Simulation summary

1. Be3HgS4 (space group P-43m): DFT-PBEsol bulk modulus K 86 GPa
2. GaPt₂Pu₂ (space group P4/mbm, #127): PET-OMat-S (machine-learned potential) (remark: not the ground state) bulk modulus K 96 GPa
3. In3AlAs2Sb2 (space group P3m1): PET-OMAD-S (machine-learned potential) bulk modulus K 48 GPa
4. Ag₂Al₅CoCu₂ (space group Cm, #8): PET-OMat-S (machine-learned potential) bulk modulus K 99 GPa
5. C₂₄H₁₄N₂O₂Se₂ (space group P2₁/c, #14): rVV10 bulk modulus K 15 GPa
6. Ag₈Zr (space group I4/mmm, #139): hybrid DFT (HSE06) bulk modulus K 92 GPa
7. CdGaSbSe (space group R3m): vdW-DF2 bulk modulus K 35 GPa
8. Cd₂KPb₂Rb₃ (space group Pm, #6): DFT (r2SCAN) bulk modulus K 13 GPa